First-principles data

[r2SCAN] orthorhombic Pd₆Ag₅Sb [Immm]: states at the Fermi level per eV per atom of its element (Pd 4d) = 0.21, states at the Fermi level per eV per atom of its element (Ag 4d) = 0.053, states at the Fermi level per eV per atom of its element (Sb 5s) = 0.074, states at the Fermi level per eV per atom of its element (Sb 5p) = 0.47
[r2SCAN+U+rVV10 shifted to the HSE06 gap] KNpVCl6 [P-31c]: refractive index at 589 nm (across c) = 1.73, refractive index at 589 nm (along c) = 1.68
[r2SCAN] tetragonal Ca₂Pd₃PtAl₄ [P-4m2]: nearest neighbours (Pd–Al) = 2.48 Å, nearest neighbours (Pt–Al) = 2.49 Å, nearest neighbours (Ca–Pd) = 3.27 Å
[r2SCAN+rVV10] tetragonal La₅GeBi₄ [I4/m]: absorption of a small sphere in water (400 to 700 nm) = 13 μm²/μm³, absorption of a small sphere in water (700 to 1350 nm) = 8.5 μm²/μm³
[r2SCAN] SrAu(SeO3)2 [C2/c]: hole mass (along b) = 19 m_e
[r2SCAN+rVV10] Cs2LiScI6 [P-3m1]: shear modulus = 5.4 GPa, Young's modulus = 14.3 GPa, Poisson ratio = 0.33, density = 4.52 g/cm³, hydrostatic bulk modulus = 14.3 GPa, universal anisotropy index = 6.8
[r2SCAN] monoclinic FeOsTe₄ [P2/m]: electrons per atom (filled shells, Te 5p) = 4.1, band centre from the valence band top (filled shells, Te 5p) = -3.95 eV
[r2SCAN] hexagonal Rb₃NbF₈ [P6₃mc]: volume = 17 Å³/atom
[r2SCAN] monoclinic CaLa₈Rh₄ [C2/m]: elastic constant (C44) = 17.4 GPa, elastic constant (C55) = 8.9 GPa, elastic constant (C66) = 10.4 GPa, elastic constant (C15) = 0.1 GPa, elastic constant (C25) = 5.4 GPa, elastic constant (C35) = 1.6 GPa
[r2SCAN] La3RhSn3Ge2 [P-62m]: density = 7.49 g/cm³
[r2SCAN+U] trigonal SrLa₂Mn₃O₉ [P-3c1]: field gradient Vzz (Sr) = 3.68 ×10²¹ V/m², field gradient's asymmetry (Sr) = 0.00, quadrupole coupling size (Sr) = 27.2 MHz, highest NQR line (Sr) = 4.53 MHz, field gradient Vzz (La) = 3.36 ×10²¹ V/m², field gradient's asymmetry (La) = 0.00
[r2SCAN] orthorhombic MoCoP [Pnma]: mean Bader charge (Mo) = 0.83 e, mean Bader charge (Co) = -0.02 e, mean Bader charge (P) = -0.81 e
[r2SCAN] monoclinic Pb₂ZrTiO₆ [Cm]: elastic constant (C46) = 9.5 GPa
[r2SCAN] Cr2MnC [Cmcm]: elastic constant (C11) = 382 GPa, elastic constant (C12) = 72.8 GPa, elastic constant (C13) = 90.6 GPa, elastic constant (C22) = 225 GPa, elastic constant (C23) = 57.5 GPa, elastic constant (C33) = 336 GPa
[r2SCAN+U] cubic LuNi₂O₄ [Fd-3m]: interband ε2 (3 eV) = 0.66, interband ε2 (5 eV) = 2.7
[r2SCAN] LaFeCuAl5 [Imm2]: bulk modulus = 91 GPa
[r2SCAN+rVV10] triclinic C₁₈H₁₀Cl₂N₂O₂ [P-1]: mean Bader basin volume (C) = 9.5 Å³, mean Bader basin volume (H) = 5.2 Å³, mean Bader basin volume (O) = 17.1 Å³, mean Bader basin volume (N) = 13.2 Å³, mean Bader basin volume (Cl) = 29.4 Å³
[r2SCAN] SbO(AsO4) [C2/c]: bulk modulus = 85 GPa
[r2SCAN + spin-orbit coupling] CsLiCd3O4 [Cm]: valence spin splitting = 2 meV, conduction spin splitting = 0.00 meV
[r2SCAN shifted to the HSE06 gap] Ba2InPuO6 [P-1]: refractive index at long wavelengths = 2.06, electronic permittivity = 4.24, refractive index at 589 nm = 2.12, birefringence at long wavelengths = 0.008, birefringence at 589 nm = 0.007, Abbe number = 23
[r2SCAN] Ag13Sb2 [P-1]: mean Bader basin volume (Ag) = 17.8 Å³, mean Bader basin volume (Sb) = 22.6 Å³
[r2SCAN] tetragonal CaLaPd₅Sb₂ [P4/mmm]: plasma frequency = 3.63 eV, rms Fermi velocity = 6.82 ×10⁵ m/s, resistivity times mean free path = 26.7 ×10⁻¹⁶ Ω m², lowest plasma frequency = 3.49 eV, highest plasma frequency = 3.88 eV, resistivity times mean free path along best axis = 24.6 ×10⁻¹⁶ Ω m²
[r2SCAN + spin-orbit coupling] tetragonal Cr₂FeNi₉ [P4/mmm]: magnetic anisotropy constant = -0.26 MJ/m³, magnetic anisotropy energy = -0.027 meV per magnetic atom, spin magnetisation = 1.17 T
[r2SCAN] rhombohedral Y₄NiIr₂ [R-3m]: plasma frequency = 4.12 eV, rms Fermi velocity = 5.54 ×10⁵ m/s, resistivity times mean free path = 16.6 ×10⁻¹⁶ Ω m², lowest plasma frequency = 3.94 eV, highest plasma frequency = 4.20 eV, resistivity times mean free path along best axis = 16.2 ×10⁻¹⁶ Ω m²